We ran DFT-r2SCAN on a Ga atom (bonded to 4 O; 3.16 Å from the defect) at interstitial H (charge -1; as H on metal; nearest metals Zn at 1.6 Å, Zn at 1.7 Å, Zn at 2.9 Å, Zn at 3.1 Å and Ga at 3.2 Å) in amorphous Ga-Zn oxide (Ga:Zn = 1:2) (remark: not checked against measurements; a learned potential made the glass; usually not the lowest form at this charge; without the cell's charged background, about 0.2 eV higher per unit of positive charge; with the core hole its sign may differ) and found that its initial-state Ga 1s binding-energy shift (relative to its element's mean in the defect-free film) is -0.40 eV and its initial-state Ga 1s binding-energy shift (relative to the same atom without the defect) is -0.89 eV.
We ran DFT-PBEsol on t-phase ZrO2 (space group P42/nmc) with 6.25 cation% Ba and 12.5 cation% Nb (stress-free, one quasi-random Zr26Nb4Ba2O64 cell) (remark: not checked against measurements; the tetragonal cell is distorted, and is tetragonal only on average) and found that its shortest edge of the pseudocubic cell is 5.127 Å, its middle edge of the pseudocubic cell is 5.132 Å and its longest edge of the pseudocubic cell is 5.308 Å.
We ran DD-PBE0 on HSE06 geometries on the Be_Si–Ti_Si center in 4H-carborundum (4H polytype, charge -1, spin 1/2, on the hexagonal site of Si and the quasi-cubic site of Si, about C1 symmetry, nucleus: Si with 4 C at 1.86 to 1.90 Å, 1.86 Å from the atom with the most spin, the highest in isotropic coupling's size of 3 such) and found that its net spin on the atom (in its Voronoi cell) is 0.006 electrons.
We ran PBEsol ΔSCF on r2SCAN+rVV10 geometries on a C atom (bonded to H and 2 C) of intact adsorbed hexafluoroacetylacetone (enol) on wurtzite ZnO(10-10) fluorinated to 11.9 F/nm² (coverage 0.75 per nm²) (remark: its lab check passed, but had no case like this; the surface is metastable, as it has a lower form; at best metastable, as a reacted form is lower; a bond of the surface opens; less sure, as electrons probably drifted into a level that the hole pulls down) and found that its core-level C 1s binding energy (from the vacuum level of the adsorbate-free surface, calibrated to one measured line) is 291.81 eV.
We ran LC-ωPBE-D3(BJ)/SMD//B3LYP-D4 on the aqueous oxidation of the Si-Sb bond of SiH2(OH)-SbH2 (a cluster model of antimony-doped silicon) by H2O2 with HF (3 further explicit waters, etchant at 1 mol/L, its parts already together, an alternative to the lowest path found, multistep oxidation) (remark: this method missed its lab check) and found that its Gibbs energy barrier at 25 °C (largest rise from the reactants or any minimum reached first) is 119.2 kJ/mol.
When the reaction Ir(MeCp)(cod)* → Ir(cyclo[C(CH2)CHCHCHCH])(cod)* + H* on Ir(111) precovered with 3.7 NH per nm² (1.61 nm² cell, cod: 1,5-cyclooctadiene) is calculated with harmonic transition-state theory on rev-vdW-DF2 (remark: this method missed its lab check on clean surfaces' barriers; the layer has a lower arrangement that the search missed; the search may have missed a lower arrangement of the layer; may be too fast, as any rise to the separated fragments isn't counted), the log10 of the forward rate constant in s⁻¹ (200 °C) is 0.9, the log10 of the forward rate constant in s⁻¹ (300 °C) is 2.9 and the log10 of the forward rate constant in s⁻¹ (400 °C) is 4.4.
When low-density amorphous InGaZnO4 (mass density 4.75 g/cm³) containing an H_i defect (mean over 3 sites with 1 Ga around the site) is calculated with DFT-HSE06 (remark: a learned potential made the glass; not checked against measurements; in r2SCAN it would probably ionise first at some sites; a larger cell would probably lower r2SCAN's barrier at some sites), the lowest single-hop barrier (charge -1, from H on metal to a hydroxyl) is 1.60 eV.
We ran r2SCAN ΔSCF on the Va_Zn–H_i center in zinc-blende ZnSe (charge -1, atom: Zn with 4 Se at 2.40 to 2.49 Å, 3.9 Å from the defect) (remark: such values missed their lab check, which had only other elements) and found that its core-level Zn 2p binding-energy shift (relative to the perfect crystal) is -0.51 eV, its initial-state part of the Zn 2p shift (relative to the perfect crystal) is -0.52 eV and its final-state (screening) part of the Zn 2p shift (relative to the perfect crystal) is 0.01 eV.
When GaN(10-10) with one OH on each top Ga and one H on each top N, with adsorbed HBr (coverage 1.01 per nm², reacted: split into Br (unbound) and H (on O), 1 Br-H bond opened) is calculated with ωB97M-V//r2SCAN+rVV10 (remark: not checked against measurements; other products may be lower), the reactive adsorption energy from the gas (negative if exothermic) is -0.98 eV.
When a Ga dangling bond with three N back-bonds plus an added H atom near the interface between SiO2 and GaN(1-100) (0.7 Å into the GaN from interface 2) is calculated with DFT-HSE06 (remark: one site in one model), the net spin moment (charge state 0) is 0.00 μB.
When the band of the Si-N stretch of NH2 bonded to Si (mixed with the motion of the slab's own bonds; 6 modes per cell) at the reacting site before the step N-MoF5* + N2H4 → N-MoF4(NHNH2)* + HF (earlier: MoF6 binds at N-H and loses F as HF; one surface proton had also moved) on β-Si3N4(0001) functionalized with NH2 at 6.0/nm² and NH at 6.0/nm² (1.5 nm² cell) is calculated with r2SCAN+rVV10, the mean length of the stretching bonds is 1.713 Å and the Cartesian force constant between the bond's two atoms (along the bond) is 21.9 eV/Å².
We ran G0W0@ωB97X-D3(BJ)//ωB97X-D3(BJ) on gaseous RuCp(SiH3)(CO) (name: carbonyl(cyclopentadienyl)(silyl)ruthenium) (remark: not checked against measurements) and found that its binding energy of occupied level 7 (counted from the highest, with levels of like energy grouped) is 12.2 eV, its binding energy of occupied level 8 (counted from the highest, with levels of like energy grouped) is 12.4 eV, its binding energy of occupied level 9 (counted from the highest, with levels of like energy grouped) is 13.5 eV, its binding energy of occupied level 10 (counted from the highest, with levels of like energy grouped) is 14.2 eV, its binding energy of occupied level 11 (counted from the highest, with levels of like energy grouped) is 14.9 eV and its binding energy of occupied level 12 (counted from the highest, with levels of like energy grouped) is 15.0 eV.